Calculations on Ca2Mn2As2N (space group I4/mmm) with r²SCAN + SOC yield a magnetic anisotropy constant of -0.36 MJ/m³ and a magnetic anisotropy energy of -0.14 meV per magnetic atom.
Calculations on V3WMn2 (space group P4/mmm) with r²SCAN + SOC yield a magnetic anisotropy constant of -1.59 MJ/m³ and a magnetic anisotropy energy of -0.16 meV per magnetic atom.